Simulation summary

amorphous InZnO_x (In/Zn = 1/3), O atom (bonded to 2 In and 2 Zn at 2.05 to 2.24 Å), undefected host, quenched structure no. 3 by r²SCAN (remark: such values missed their lab check; a learned potential made the glass) => quadrupole coupling C_Q of ¹⁷O 3.05 MHz, field-gradient asymmetry η 0.64
antiparallel bilayer of CdI2-type ZnCl2 on H-MoTe2 in AbA BaC stacking, site letters run upward, cations lowercase and anions uppercase, layers constrained to equal in-plane lattice constants by optB86b-vdW (remark: not checked against measurements; sensitive to the choice of valence shells) => interlayer spacing between the facing atomic planes 3.371 Å
the reaction HCO* → CH* + O* on Al/Ir-terminated IrAl(110) by rev-vdW-DF2 (remark: this method missed its lab check) => activation barrier from the adsorbed reactant 1.07 eV
gaseous ZrCp(NH2)3, name: triamido(cyclopentadienyl)zirconium by ωB97M-V//ωB97X-D3(BJ) (remark: more diffuse functions might bind the anion more; the ion is at best metastable) => Zr 4d share of the extra electron's orbital in the relaxed anion 72 %, C 2p share of the extra electron's orbital in the relaxed anion 10 %, H 1s share of the extra electron's orbital in the relaxed anion 6 %, Zr 5s share of the extra electron's orbital in the relaxed anion 4 %, share of the extra electron's orbital in the relaxed anion that lies outside the free atoms' occupied shells 5 %, root-mean-square radius of the extra electron's orbital in the relaxed anion 2.0 Å
alpha-quartz silicon dioxide in P3221, boron substitutional on silicon next to the hydrogen interstitial, N↑ − N↓ equivalent to 1 μB at q = -1 and 0 μB at q = -2 by DD-r2SCAN (remark: one charge is never the lowest (negative U); it has rearranged away from the named sites; the pair isn't bound at some charges) => transition level above valence band (-1/-2) 7.41 eV, transition level below conduction band (-1/-2) 3.17 eV
Si40O40N18C10H14 model of amorphous SiOCN with 11 at.% hydrogen, reaction Si-O + H2O → Si-OH + H-O of one molecule with one Si-O bond, at one 1.67 Å bond selected for a low product energy, attacked Si coordinated by 3 O and 1 C, leaving O by 2 Si, Si–O–Si angle 172° by rev-vdW-DF2 on r2SCAN+rVV10 geometries (remark: barely checked against measurements; the glass is a bond-switching model; probably about 0.2 eV too low, to judge by coupled cluster on molecules) => transition-state energy (relative to the free gas and the empty glass) 1.08 eV, activation barrier (from the molecule's lowest state beside the bond) 1.66 eV
YMg4Cu in Cmmm, axes c < a < b by r²SCAN => lattice constant a 13.506 Å, lattice constant b 20.224 Å, lattice constant c 3.872 Å
monoclinic HfO2 in P21/c, C on O's site next to a vacancy of O, charge -1, spin 1/2, on the O site with 4 Hf at a mean 2.20 Å and the O site with 3 Hf at a mean 2.08 Å, about C1 symmetry, nucleus: O with 4 Hf at 2.10 to 2.26 Å, 2.1 Å from the atom with the most spin by r2SCAN on HSE06 geometries => quadrupole coupling eQVzz/h of ¹⁷O -0.79 MHz, net spin on the atom (in its Voronoi cell) 0.013 electrons
imidazole adsorbed on amorphous Si3N4 with 4.3 NH2 and 4.3 NH per nm², coverage 0.86 per nm², intact by r2SCAN+rVV10 in VASP (remark: not checked against measurements; one small patch, and a learned potential made the glass; the surface is metastable, as it has a lower form) => adsorption energy (negative if bound) -0.99 eV
gas-phase reaction ReO3(OEt) → ReO3 + OEt by CCSD(T)//PBE0-D3(BJ) (remark: not checked against measurements) => bond dissociation enthalpy at 298 K 407.0 kJ/mol
O vacancy with an extra NH near the interface between amorphous InGaZnO4 and its amorphous SiO2 overlayer (structural model 2), 3.2 Å into the a-InGaZnO4 from interface 1 by HSE06 (remark: one site in one model; shallow levels aren't counted; the passivant doesn't stay bonded at the defect; includes a wider rearrangement of the stack) => stable charge with the Fermi level at the VBM of amorphous InGaZnO4 2 e, stable charge with the Fermi level at the CBM of amorphous InGaZnO4 0.00 e
Si(001)-(2×1) with no spectator adsorbates around the reaction site, reaction I* + H* → HI(g) (recombinative desorption) at neighbouring atoms of two dimers in one row (Si-I and Si-H), 2.36 nm² surface cell by r2SCAN+rVV10 (remark: a bare dimer is flat rather than buckled in some state; the reference surface relaxed to a lower form) => zero-point correction to the reaction energy (to the separated products) -0.10 eV
transition state of the gas-phase abstraction SiH(N(CH3)2)3 + OH → Si(N(CH3)2)3 + H2O, via the spin-doublet route by ωB97X-D3(BJ) => Si-H distance (breaking bond) 1.52 Å, Si-H Mayer bond order (breaking bond) 0.86, O-H distance (forming bond) 1.74 Å, O-H Mayer bond order (forming bond) 0.15
Si0.5Ge0.5(100)-(2×1), with one H on each dimer atom, O atom (in O3Ru; bonded to Ru; one of 2 alike) of reacted RuO4 (split into O3Ru (on Ge and Si) and O (on Si)), coverage 0.82 per nm² by HSE06 ΔSCF on r2SCAN+rVV10 geometries (remark: not checked against measurements; one random arrangement of the alloy; other products may be lower; less sure, as electrons probably drifted into a level that the hole pulls down) => core-level O 1s binding-energy shift (relative to O bonded to Ru in gaseous RuO4) -4.32 eV
amorphous-phase Ga2O3, O atom (bonded to 3 Ga; 3.38 Å from the defect) at an O vacancy (charge 0; the missing O was bonded to 4 Ga; nearest metals Ga at 1.5 Å, Ga at 1.8 Å, Ga at 2.3 Å, Ga at 2.3 Å and Ga at 3.4 Å) by HSE06 on r2SCAN geometries (remark: such values missed their lab check; a learned potential made the glass) => quadrupole coupling C_Q of ¹⁷O 5.81 MHz
amorphous InGaO_x (In/Ga = 1/1), O atom (bonded to 2 In and 2 Ga at 1.87 to 2.33 Å), undefected host, quenched structure no. 4 by r²SCAN (remark: such values missed their lab check; a learned potential made the glass) => quadrupole coupling C_Q of ¹⁷O -2.34 MHz, field-gradient asymmetry η 0.76
Ti(CH3CH(CH3)O)(CH3C(CH3)O) adsorbed on Si/Ti-terminated Ti5Si3(0001) by rev-vdW-DF2 (remark: the program warned about an electronic state) => longest Ti-O bond length within the adsorbate 2.04 Å, C-O bond length within the adsorbate 1.45 Å
gaseous RuH2, name: ruthenium dihydride by binary-encounter-Bethe (BEB) theory on Hartree-Fock orbitals with an ωB97M-V threshold (remark: not checked against measurements; Hartree-Fock's electronic state may differ from DFT's) => total electron-impact ionization cross section at 70 eV 7.13 Å², total electron-impact ionization cross section at 100 eV 6.85 Å², total electron-impact ionization cross section at 200 eV 5.44 Å², total electron-impact ionization cross section at 500 eV 3.23 Å², total electron-impact ionization cross section at 1000 eV 1.97 Å²
carbon in Fd-3m, glide on (111) with slip vector 1/2[1-10], glide-type plane, not shuffle by LDA on r2SCAN geometries (remark: not checked against measurements) => unstable stacking fault energy (also relaxed sideways) 5781 mJ/m²
reaction of MoCl4 vapor with 2 equiv of H2 gas yielding solid molybdenum and 4 equiv of HCl gas by optB88-vdW//rev-vdW-DF2 (remark: this method missed its lab check, putting depositions too far uphill) => electronic reaction energy 0.80 eV, reaction free energy with each gas at 1 bar (200 °C) 0.23 eV, reaction free energy with each gas at 1 bar (300 °C) 0.10 eV, reaction free energy with each gas at 1 bar (400 °C) -0.02 eV
amorphous In-Ga-Zn-O (In:Ga:Zn = 4:1:1) by r²SCAN (remark: a learned potential made the glass) => share of O atoms with coordination number 3 37 %, share of O atoms with coordination number 4 62 %, share of O atoms with coordination number 5 1 %
InGaZnO4 (amorphous, low density, 4.75 g/cm³), O atom (neighbours Ga at 1.84 Å (which has 4 O), Zn at 1.88 Å (3 O), In at 2.12 Å (5 O); 2.65 Å from the defect) at interstitial H (charge 0; as H on metal; nearest metals Zn at 1.6 Å, Ga at 3.5 Å, Ga at 4.1 Å, Ga at 4.2 Å and In at 4.4 Å) by r²SCAN (remark: a learned potential made the glass; this form is never the stable one in HSE06) => isotropic ¹⁷O hyperfine coupling -43.0 MHz, principal ¹⁷O hyperfine value (smallest in size) -13.0 MHz, principal ¹⁷O hyperfine value (middle in size) -14.0 MHz, principal ¹⁷O hyperfine value (largest in size) -101 MHz
amorphous In-Ga-Zn-O (In:Ga:Zn = 3:1:1), O atom (bonded to 2 In, 1 Ga and 1 Zn; 3.43 Å from the defect) at an O vacancy (charge 0; the missing O was bonded to 2 In and 1 Zn; nearest metals In at 2.0 Å, Zn at 2.1 Å, In at 2.6 Å, In at 2.7 Å and Ga at 3.4 Å) by r²SCAN (remark: not checked against measurements; a learned potential made the glass; it may ionize in a larger cell; with the core hole its sign may differ) => initial-state O 1s binding-energy shift (relative to its element's mean in the defect-free film) 0.56 eV, initial-state O 1s binding-energy shift (relative to the same atom without the defect) 0.12 eV
OH-terminated amorphous Al2O3 (7.2 OH nm⁻²), reaction [C2H3O2]* + MoCp2H2 → H* + [C2H3O2]MoH(C5H5)2* (MoCp2H2 = bis(cyclopentadienyl)dihydridomolybdenum) at a full inhibitor layer of acetic acid (bound by AcOH + OH* → C2H3O2* + H2O; 5.4 per nm²), 1.11 nm² supercell by rev-vdW-DF2//r2SCAN+rVV10 (remark: not checked against measurements; a higher saddle may lie on the way; an unconfirmed saddle; one patch of a glass that a learned potential made; other bonds change too; the reference layer relaxed to a lower form; the slab has a lower form) => transition-state energy (relative to the separated reactants) 2.90 eV, activation barrier (from the adsorbed state) 3.44 eV
HfMoP in P-62m, relaxed using the r2SCAN functional by r²SCAN => ballistic conductance per area (across the (0001) plane) 0.373 ×10¹⁵ S/m², ballistic conductance per area (across the (10-10) plane) 0.219 ×10¹⁵ S/m², ballistic conductance per area (across the (11-20) plane) 0.219 ×10¹⁵ S/m², ballistic conductance per area (across the (10-11) plane) 0.344 ×10¹⁵ S/m²
amorphous InGaO_x (In/Ga = 3/1), O atom (bonded to 3 In and 1 Ga; 3.76 Å from the defect) at an O vacancy (charge +2; the missing O was bonded to 3 In; nearest metals In at 2.2 Å, In at 2.3 Å, In at 2.3 Å, In at 3.6 Å and In at 3.6 Å) by HSE06 on r2SCAN geometries (remark: such values missed their lab check; a learned potential made the glass) => quadrupole coupling C_Q of ¹⁷O 2.55 MHz
yttrium aluminum garnet (Y3Al5O12), arsenic interstitial, μ_i = μ_i(pure element) for every species by rev-vdW-DF2 with HSE06 band edges (remark: a lower state may be missing; an unsure finite-size correction; not checked against measurements) => formation energy with Fermi level in mid gap 6.30 eV, most stable charge with Fermi level in mid gap 3 e
Σ7 (41-50) twin boundary in WC-type WC by r²SCAN (remark: not checked against measurements) => grain boundary energy 3.262 J/m², excess volume per area 0.19 Å
amorphous In-Ga-Zn-O (In:Ga:Zn = 2:3:1), O atom (bonded to 2 In and 1 Ga; 3.15 Å from the defect) at an O vacancy (charge 0; the missing O was bonded to 1 In and 2 Ga; nearest metals In at 1.4 Å, Ga at 2.0 Å, Ga at 2.5 Å, Zn at 3.5 Å and Ga at 3.5 Å) by HSE06 on r2SCAN geometries (remark: such values missed their lab check; a learned potential made the glass) => quadrupole coupling C_Q of ¹⁷O 5.73 MHz
bare (0001) face of ruthenium, reaction Hf(NMe2)4 → C8H23HfN4* + H* (by C-H scission; Hf(NMe2)4 = tetrakis(dimethylamido)hafnium) at a full inhibitor layer of iodoethane (bound by EtI → C2H4* + I* + ½ H2; 2.5 per nm²), 1.57 nm² supercell, gas pressure 10 Pa by transition-state theory on rev-vdW-DF2//r2SCAN+rVV10 (remark: not checked against measurements; assumes that the H is carried off; with estimated vibrations) => log10 of the net rate per site in s⁻¹, ignoring competing reactions (150 °C) -5.4, log10 of the net rate per site in s⁻¹, ignoring competing reactions (250 °C) -5.6, log10 of the net rate per site in s⁻¹, ignoring competing reactions (350 °C) -5.8
gaseous BCl3(NMe3), name: trichloro(trimethylamine)boron by r2SCAN-D4//ωB97X-D3(BJ) (remark: not checked against measurements; the ion is at best metastable) => anion vertical detachment energy (the anion is in loosely held pieces) 2.00 eV
polar orthorhombic Hf0.5Zr0.5O2 (space group 29) with a cation-site Ti fraction of 18.8%, fully relaxed, single Hf13Zr13Ti6O64 SQS by r²SCAN (remark: not checked against measurements) => lattice constant a 5.288 Å, lattice constant b 4.990 Å, lattice constant c 5.044 Å